Computed values

| formula | space group | system | method | remark | result |
|---|---|---|---|---|---|
| scission of surface-bound CH2CH into surface-bound CH2 and CH on the Si/Ti termination of Ti5Si3(0001) | - | - | harmonic transition-state theory on RPBE//rev-vdW-DF2 | the program warned about an electronic state | log10(kf/s⁻¹) at 200 °C 2.6; log10(kf/s⁻¹) at 300 °C 4.5; log10(kf/s⁻¹) at 400 °C 5.8; log10 of the reverse rate coefficient in s⁻¹ per surface site at 300 °C, for unit coverages of the reacting species -0.3 |
| wurtzite-type Al0.67Sc0.33N(0001) capacitor with Ti-terminated TiN(111) electrodes at zero bias | - | 8 cation planes thick, ordered alloy with zigzag chains of the rarer cation, rock-salt TiN strained to fit the film, single domain, with 1/3 F added for each outermost cation at its top interface, polarized away from the top interface, at the interface that the polarization points away from | r²SCAN+rVV10 | not checked against measurements; the electrode is strained by up to 5.6%; an interface reacted; the film reconstructed here | interplanar distance from the film's interfacial cation layer to the nearest electrode plane 2.58 Å; buckling of the interfacial electrode plane 0.12 Å; Bader charge summed over the near half of the electrode, per interface area 11.05 e/nm²; average atoms-in-molecules (AIM) charge q(F) of the film's outermost fluorine -0.85 e; average atoms-in-molecules (AIM) charge q(N) of the film's outermost nitrogen -2.01 e; largest outward offset of the film's F from its terminal cation layer 1.25 Å |
| NH3* + I* → NH2* + HI* reaction on the θ phase of CuAl2, (101) surface, Al/Cu-terminated | - | - | rev-vdW-DF2 | this method missed its lab check; only an estimate, as no saddle converged | activation barrier with respect to the separately adsorbed reactants 1.61 eV |
| AlH(CH3)2* → Al(CH3)2* + H* on Al/Ni-terminated NiAl(110) with 3.2 preadsorbed CH2CHCH2 per nm² | - | 0.94 nm² cell | RPBE//rev-vdW-DF2 | this method puts whole depositions too far uphill; the layer rearranges into a lower form than its reference | ΔE_rxn (species adsorbed separately) -0.18 eV |
| amorphous In-Ga-Zn oxide (In:Ga:Zn = 5:1:6) | - | O atom (bonded to 1 In, 1 Ga and 1 Zn; 2.89 Å from the defect) (the higher in coupling of 2 such) at an O vacancy (charge 0; the missing O was bonded to 4 Zn; nearest metals Zn at 1.6 Å, Zn at 1.6 Å, Zn at 1.7 Å, Zn at 2.1 Å and Ga at 3.5 Å) | LAK on r²SCAN geometries | such values missed their lab check; a learned potential made the glass | C_Q(¹⁷O) 4.67 MHz |
| single aluminum vacancy near the interface of fully strained Al0.5Ga0.5N on (0001)-oriented GaN | - | 1.0 Å into the Al0.5Ga0.5N from interface 2, the N face, (000-1), of GaN against Al0.5Ga0.5N, at a site bonded to 4 N, Fermi level at the VBM of GaN, against fcc Al | DFT-HSE06 | one site in one model; the defect moves or rebonds away from this site; a hybrid's energy for a metal is a doubtful reference; not checked against measurements | formation energy, charge state +2 8.41 eV |
| bare α-Al2O3(1-102) | - | C atom (in C3H9Si; bonded to 3 H and Si; one of 3 alike) of reacted SiMe3Cl (split into C3H9Si (on O) and Cl (on Al)), coverage 0.82 per nm² | r²SCAN on r²SCAN+rVV10 geometries | other products may be lower | C Bader charge (ground state) -0.70 e; atoms-in-molecules (AIM) charge on C with the core vacancy present and its charge counted -1.42 e; screening electrons gained by the adsorbate with the core hole (Bader count, which overstates charge transfer) 0.11; peak-to-peak variation of the initial-state carbon 1s shift among like atoms 0.26 eV |
| a-HfO2 terminated by OH at an areal density of 6.7 nm⁻² | - | band of the bend of OH bonded to two Hf (the 2nd highest in wavenumber of 3 such; one mode per cell) at the reacting site before the step O-H* + SiMe3(NMe2) → O-SiMe3* + HNMe2, 1.2 nm² cell | r²SCAN+rVV10 | such values missed their lab check in r2SCAN+rVV10; one small patch, and a learned potential made the glass | harmonic frequency 769 cm⁻¹; harmonic band position after H → D exchange 590 cm⁻¹ |
| amorphous Ga-Zn-O with Ga:Zn = 1:1 | - | Ga atom (with a share of the trapped electrons; neighbours O at 1.88, 1.90 and 1.99 Å; nearest metal Zn at 2.34 Å; 4.6 Å from the defect) at interstitial H (charge -1; as a hydroxyl; nearest metals Zn at 2.5 Å, Zn at 2.6 Å, Zn at 3.0 Å, Ga at 3.0 Å and Zn at 3.2 Å) | r²SCAN ΔSCF | not checked against measurements; a learned potential made the glass; metals trap two of the electrons; without the cell's charged background, about 0.2 eV higher per unit of positive charge | ΔEB(Ga 2p) with respect to the pristine-film Ga average -0.66 eV |
| ZnInGaO4 | R3m | tungsten at the indium position, ordered model, charge +2, 1 unpaired electron | DFT-PBEsol | its small supercell probably lowers the symmetry; sensitive to a small gap between the defect's levels | k_stretch(W–O) for the nearest O 10.1 eV/Å²; radial W–O force constant kr (2nd closest neighbouring O atom) 7.1 eV/Å²; W–O bond-stretching force constant k (3rd–4th closest O atoms) 7.0 eV/Å²; bond-stretching force constant k between W and its 5th closest O atom 6.4 eV/Å²; bond-stretching force constant k between W and its 6th closest O atom 5.6 eV/Å² |
| amorphous HfF4 | - | ligand transfer F* + Al(C2H5)3 → C2H5* + AlF(C2H5)2, which hands C2H5 to a top Hf atom (originally bonded to 6 F), 1.39 nm² cell | r²SCAN+rVV10 | one site of one small amorphous model | interatomic C-Hf distance in the activated complex (bond made by the reaction) 2.27 Å; interatomic Al-F distance in the activated complex (bond made by the reaction) 1.77 Å; aluminum-carbon distance in the transition-state geometry, for the bond that breaks 2.72 Å; fluorine-hafnium distance in the transition-state geometry, for the bond that breaks 2.11 Å; lower limit of the imaginary vibrational frequency at the transition state 108 cm⁻¹ |
| Ag(100) surface carrying 0.8 adsorbed fluorine atoms per nm², with no termination before adsorption | - | reaction HF(g) → F(surface) + 1/2 H2(g), 1.33 nm² cell | rev-vdW-DF2//r²SCAN+rVV10 | r2SCAN+rVV10 missed its lab check | average ΔE of reaction over the coverage range from zero to the present coverage 0.05 eV |
| Sc-substituted m-phase Hf0.25Zr0.75O2 (P21/c) with a Sc cation fraction of 12.5% and a compensating O-vacancy fraction of 3.12% | - | stress-free, one quasi-random Zr21Hf7Sc4O62 cell | r²SCAN+rVV10 | - | ECN of Sc 6.2; mean bond distance of Sc to its bonded neighbours 2.124 Å; ECN of Zr 6.6; mean bond distance of Zr to its bonded neighbours 2.135 Å; ECN of Hf 6.5; mean bond distance of Hf to its bonded neighbours 2.117 Å |
| Mg at the Σ5 (001) twist grain boundary in fcc Rh | - | substituting for Rh, 1.38 solute atoms per nm² | PBEsol + Landauer transport | the same calculation in r2SCAN missed its lab check on pure metals' clean boundaries; may not be converged | excess specific resistance relative to the clean boundary 0.055 fΩ m²; resistance-area product 0.476 fΩ m²; 1 − T̄ (T̄ = mean electron transmission probability) 53.0 %; Landauer–Büttiker conductance per unit area 1.113 ×10¹⁵ S/m² |
| amorphous SiO2 with 1.4 free OH per nm² | - | etch step (*O)SiF3 + HF(g) + H2O(g) → *OH + H2O(g) + SiF4(g) (HF breaking the last Si-O back bond, with H2O as the proton's relay; once the site has reacted with 2 HF), at the Si that starts bonded to F at 1.56, F at 1.57, F at 1.58 and O at 1.59 Å, whose 1.59 Å bond breaks, 1.45 nm² cell | HSE06-D3(BJ)//r²SCAN+rVV10 | not checked against measurements; one patch of a glass that a learned potential made; one site of one small amorphous model; the surface is metastable, as it has a lower form | E_coads (both molecules before reaction, negative when bound) -1.22 eV; reaction energy from separated reactants to separated products 0.06 eV; energy of reaction from infinitely separated reactants to surface-bound products prior to desorption -1.07 eV; product desorption energy (total for both gas molecules) 1.13 eV |
| initially bare GaN(10-10), after replacing 1.0 N per nm² by 3 Br each | - | 0.99 nm² cell | r²SCAN+rVV10 | from a provisional projection | bond-averaged Br-Ga ICOHP for added Br atoms with Ga coordination number 1 -6.67 eV; ICOBI-derived mean bond order of Br–Ga bonds formed by added Br having 1 Ga in the first coordination shell 0.94 |